According to ensemble Monte Carlo (on r2SCAN's valleys corrected by HSE06), SrZnO2 (Pnma) has a transient electron drift velocity averaged over the initial 50 nm at 300 kV/cm of 1.595 10⁷ cm/s and an electron drift velocity vd at E = 300 kV/cm of 1.67 10⁷ cm/s.
At the ensemble Monte Carlo (on r2SCAN's valleys corrected by HSE06) level, CaZn2N2 (P-3m1) shows a transient electron drift velocity averaged over the initial 50 nm at 300 kV/cm of 3.43 10⁷ cm/s and an electron drift velocity vd at E = 300 kV/cm of 1.76 10⁷ cm/s.
According to ensemble Monte Carlo (on r2SCAN's valleys corrected by HSE06), ilmenite-type ZnGeO3 (R-3) has a transient electron drift velocity averaged over the initial 50 nm at 300 kV/cm of 2.079 10⁷ cm/s and an electron drift velocity vd at E = 300 kV/cm of 2.22 10⁷ cm/s.
At the ensemble Monte Carlo (on r2SCAN's valleys corrected by HSE06) level, MgSnO3 (R3c) shows a transient electron drift velocity averaged over the initial 50 nm at 300 kV/cm of 1.79 10⁷ cm/s and an electron drift velocity vd at E = 300 kV/cm of 1.85 10⁷ cm/s.
According to ensemble Monte Carlo (on r2SCAN's valleys corrected by HSE06), BaSr2MgSi2O8 (P-3m1) has a transient electron drift velocity averaged over the initial 50 nm at 300 kV/cm of 1.006 10⁷ cm/s and an electron drift velocity vd at E = 300 kV/cm of 1.03 10⁷ cm/s.
According to ensemble Monte Carlo (on r2SCAN's valleys corrected by HSE06), MgHfN2 (I4_1/amd) has a transient electron drift velocity averaged over the initial 50 nm at 300 kV/cm of 2.96 10⁷ cm/s and an electron drift velocity vd at E = 300 kV/cm of 2.61 10⁷ cm/s.